Calculated properties

compound & symmetry & case & theory & result \\
\hline
zinc nitride (Zn₃N₂) & Fmmm & uniaxial strain ε = -1.2% along [001] & PET-MAD-S 1.6 (machine-learned potential) & atomic volume 11 Å3/atom \\
CsGeO₆Cl & P312 & uniaxial strain ε = +1.6% along [112̄0] & r²SCAN & average electron effective mass 0.74 m0 \\